Crystal; System; Functional; Remark; Result
S on O's site near the interface of amorphous HfO2 on monolayer MoS2; 5.5 Å into the amorphous HfO2 from interface 2, at a site bonded to 3 Hf; TASK; "one site in one model; one charge is only metastable; not converged with the cell's size; its depth differs with its charge; the same calculation in HSE06 missed its lab check"; transition level above valence band of monolayer MoS2 (+2/+1) 2.31 eV
H at an interstitial site near the interface between the MoS2 monolayer and its amorphous SiO2 overlayer; monolayer MoS2, 0.4 Å from interface 1, O CN = 1 at q = +1, H CN = 1 at q = -1; HISS; "one site in one model; a metastable level in HSE06; includes a wider rearrangement of the stack; its depth differs with its charge; the same calculation in HSE06 missed its lab check"; transition level above valence band of monolayer MoS2 (+1/0) 1.77 eV
S vacancy near the a-Al2O3/monolayer-MoS2 interface; monolayer MoS2 side of interface 1, 1.5 Å in, site with 3 Mo neighbours; HISS; "one site in one model; a broken-symmetry spin state; the same calculation in HSE06 missed its lab check"; "transition level above valence band of monolayer MoS2 (0/-1) 1.14 eV; transition level above valence band of monolayer MoS2 (-1/-2) 1.97 eV"